r2SCAN+U gives Li3Mg2Cr3O8 (space group F222) a largest local moment of 2.43 μ_B, a Js of 0.00 T and an energy gain of the FM state over the most stable alternative spin configuration of -32 meV per magnetic atom. r²SCAN gives beryllium polyphosphate (BeP₂O₆) (space group I-42d) a mass density of 2.53 g/cc, an energy relative to competing phases of -98 meV per atom and a cohesive energy (E_coh) of 5.55 eV per atom.